Calculated properties

At the HISS level, WPt [Pmma] shows an incompressibility of 350 GPa.